DFT results

At the HSE level, an O vacancy near the interface of SiO2 on the polar faces of 4H-SiC (model 3) (1.1 Å into the amorphous SiO2 from interface 1, the Si face, (0001), of 4H-SiC against SiO2, at a site bonded to 2 Si) (remark: one site in one model; a metastable level; this method missed its lab check) shows a transition level above valence band of 4H-SiC (+2/+1) of 0.78 eV, a transition level below conduction band of 4H-SiC (+2/+1) of 2.35 eV, a transition level above valence band of amorphous SiO2 (+2/+1) of 3.34 eV, a transition level below conduction band of amorphous SiO2 (+2/+1) of 4.13 eV, a transition level above valence band of 4H-SiC (+1/0) of 0.53 eV and a transition level below conduction band of 4H-SiC (+1/0) of 2.61 eV.